Calculated properties

* orthorhombic Fe<sub>5</sub>Ir (space group Amm2): HSEsol DOS within ~0.2 eV of E<sub>F</sub> 0.469 states/eV per atom, electron spin polarization in an energy window around E<sub>F</sub> -39.52 %